## gallium nitride, Pt in an interstitial position (Pt_i), charge +3, spin 1/2, about C1 symmetry, nucleus: Ga with 4 N at 1.82 to 2.09 Å and 1 Pt at 2.40 Å, 2.4 Å from the atom with the most spin
PBEsol on HSE06 geometries results
remark: this charge is never the stable one; the isotropic part lacks core polarization
gallium-69 contact hyperfine constant: -21.6 MHz
dipolar hyperfine coupling T(⁶⁹Ga) (A∥ = A_iso + 2T): 1.18 MHz

## β-Ga2O3 (space group C2/m), Li on Ga's site next to Li on Ga's site, charge -1, spin 1/2, on the Ga site with 4 O at a mean 1.84 Å and the Ga site with 4 O at a mean 1.84 Å, about C2 symmetry, nucleus: Ga with 6 O at 1.94 to 2.10 Å, 1.94 Å from the atom with the most spin, mean of 2 alike
DD-PBE0 on HSE06 geometries results
remark: the isotropic part lacks core polarization
gallium-69 contact hyperfine constant: -48.4 MHz
dipolar hyperfine coupling T(⁶⁹Ga) (A∥ = A_iso + 2T): 0.50 MHz